hydroxylated monoclinic HfO2(001) surface (7.6 bridging OH/nm²), surface O atom (bonded to H and 2 Hf; donating an H bond to O; 0.2 Å below the adsorbate-free surface's top heavy atom) beside the adsorbed product of the step O-HfCl3* + H2O → O-HfCl2(OH)* + HCl (earlier: HfCl4 binds at O-H and loses Cl as HCl), adsorbed at an areal density of 0.95/nm²
functional: HSE06 ΔSCF on r2SCAN+rVV10 geometries
remark: its lab check passed, but had no case like this; the product may have lower forms
EB(O 1s) (adsorbate-free surface E_vac = 0, calibrated to one experimental line): 536.28 eV
O 1s binding energy shift relative to the substrate peak: 0.97 eV

an antiparallel bilayer of CaI2 in AbC AcB stacking, sites lettered from the bottom, anions in capitals
functional: r2SCAN+rVV10
remark: not checked against measurements
calculated VBM–CBM gap: 4.24 eV